When Al on Hf's site next to Ta on Hf's site in monoclinic HfO2 in P21/c (charge -1, spin 1/2, about C1 symmetry, nucleus: Hf with 7 O at 2.03 to 2.25 Å, 3.38 Å from the atom with the most spin) is calculated with HSE06 hybrid DFT (remark: hardly checked against measurements for such a metal; the isotropic part lacks core polarization), the isotropic hyperfine coupling constant of ¹⁷⁷Hf is 23.7 MHz and the ¹⁷⁷Hf anisotropic hyperfine parameter b (A∥ = a + 2b) is -0.48 MHz. We ran DD-PBE0 on HSE06 geometries on Ge on Si's site next to Hf on Si's site in β-Si3N4 in P63/m (charge -1, spin 1/2, about C1 symmetry, nucleus: Hf with 5 N at 2.00 to 2.66 Å, part of the defect and with the most spin) (remark: hardly checked against measurements for such a metal; this charge is never the stable one; the orbital term is left out, and may be large; the isotropic part lacks core polarization) and found that its isotropic hyperfine coupling constant of ¹⁷⁷Hf is 37.3 MHz and its ¹⁷⁷Hf anisotropic hyperfine parameter b (A∥ = a + 2b) is 16.2 MHz. When a La-on-Zr substitution in HfZrO$_{4}$ in Pc (polar orthorhombic phase, Hf and Zr in alternate (001) planes, charge +1, spin 1, about C1 symmetry, nucleus: Hf with 7 O at 2.02 to 2.27 Å, 8.31 Å from the atom with the most spin) is calculated with HSE06 hybrid DFT (remark: a lower, rearranged state exists; the defect's images may have set the spin's place; the isotropic part lacks core polarization), the isotropic hyperfine coupling constant of ¹⁷⁷Hf is 7.89 MHz and the ¹⁷⁷Hf anisotropic hyperfine parameter b (A∥ = a + 2b) is 2.50 MHz. We ran r2SCAN on HSE06 geometries on La on Hf's site in HfSiO4 in I41/amd (charge 0, spin 1/2, about C1 symmetry, nucleus: Hf with 8 O at 2.03 to 2.30 Å, 2.09 Å from the atom with the most spin) (remark: the defect's images may have set the spin's place; the isotropic part lacks core polarization) and found that its isotropic hyperfine coupling constant of ¹⁷⁷Hf is -15.8 MHz and its ¹⁷⁷Hf anisotropic hyperfine parameter b (A∥ = a + 2b) is -0.54 MHz. When the complex formed by a Sr-on-La substitution and a Hf-on-La substitution in A-La$_{2}$O$_{3}$ (charge +1, spin 1/2, about C1 symmetry, nucleus: Hf with 5 O at 2.01 to 2.12 Å, part of the defect, 3.1 Å from the atom with the most spin) is calculated with DD-PBE0 on HSE06 geometries (remark: a lower, rearranged state exists; the isotropic part lacks core polarization), the isotropic hyperfine coupling constant of ¹⁷⁷Hf is -11.8 MHz and the ¹⁷⁷Hf anisotropic hyperfine parameter b (A∥ = a + 2b) is -0.41 MHz. We ran HSE06 hybrid DFT on the complex formed by a Ga vacancy and a Hf-on-Ga substitution in beta-Ga$_{2}$O$_{3}$ in C2/m (charge 0, spin 1, on the Ga site with 4 O at a mean 1.84 Å and the Ga site with 4 O at a mean 1.84 Å, about C2h symmetry, nucleus: Hf with 6 O at 2.06 Å, part of the defect, 3.68 Å from the atom with the most spin) (remark: the isotropic part lacks core polarization) and found that its isotropic hyperfine coupling constant of ¹⁷⁷Hf is -0.46 MHz and its ¹⁷⁷Hf anisotropic hyperfine parameter b (A∥ = a + 2b) is 0.06 MHz. When the complex formed by a Hf-on-Zr substitution and a C-on-O substitution in monoclinic ZrO$_{2}$ (charge +3, spin 1/2, on the O site with 3 Zr at a mean 2.09 Å, about C1 symmetry, nucleus: Hf with 6 O at 2.03 to 2.30 Å and 1 C at 2.46 Å, part of the defect, 2.46 Å from the atom with the most spin) is calculated with PBEsol on HSE06 geometries (remark: the isotropic part lacks core polarization), the isotropic hyperfine coupling constant of ¹⁷⁷Hf is 63.0 MHz and the ¹⁷⁷Hf anisotropic hyperfine parameter b (A∥ = a + 2b) is 6.61 MHz. We ran HSE06 hybrid DFT on the complex formed by a Mg-on-Al substitution and a Hf-on-Al substitution in theta-Al$_{2}$O$_{3}$ in C2/m (charge -1, spin 1/2, on the Al site with 6 O at a mean 1.93 Å and the Al site with 6 O at a mean 1.93 Å, about C1 symmetry, nucleus: Hf with 6 O at 2.05 to 2.26 Å, part of the defect and with the most spin) (remark: hardly checked against measurements for such a metal; the orbital term is left out, and may be large; the isotropic part lacks core polarization) and found that its isotropic hyperfine coupling constant of ¹⁷⁷Hf is 212 MHz and its ¹⁷⁷Hf anisotropic hyperfine parameter b (A∥ = a + 2b) is -10.7 MHz.